Simulation summary

## SnAu3CuSc (R3m)
PBEsol results
formation enthalpy: -0.31 eV/atom

## Al2Co3Hf (P4/mmm)
SevenNet-0 (machine-learned potential) results
elastic stiffness c44: 72.32 GPa
ν_VRH: 0.366
aggregate compressional wave velocity VP: 5.299 km/s
vt (polycrystal): 2.434 km/s
Debye temperature (elastic): 347.3 K

## KTaF6 (Fm-3m)
PBEsol results
computed bandgap energy: 6.51 eV

## InCdWF6 (P312)
WC results
remark: doubtful: a missing or small moment may come from starting with too little spin, or none
electronic DOS in a window of about ±0.2 eV centered on the Fermi energy: 1.433 states/eV per atom

## Cu2TlBSe4 (I-4)
PET-OMAD-S (machine-learned potential) results
B0: 70 GPa

## Sn3TiS6Se2 (C2/m)
PBEsol results
computed smallest valence-to-conduction band gap at the same k-point: 0.204 eV

## Zn3STe2 (P3m1)
PBEsol results
formation enthalpy: -0.48 eV/atom

## AgCa2LiBr6 (R3), uniaxial strain ∥ [1-100]: +3%
r2SCAN results
mean atomic volume: 29.2 Å³ per atom

## CdAg2SiTe4 (I-42m)
LDA results
mean atomic volume: 30.1 Å³ per atom

## CdCN2 (R-3m), +0.5% equibiaxial strain in (0001)
HSE06 results
computed smallest valence-to-conduction band gap at the same k-point: 3.668 eV

## Zn3CdSeTeS2 (Amm2)
r2SCAN results
mean atomic volume: 23.9 Å³ per atom

## RbHgBiBr3Cl3 (P1)
r2SCAN results
remark: doubtful: two programs disagree under PBEsol
orientationally averaged effective hole mass (harmonic average): 5.209 m₀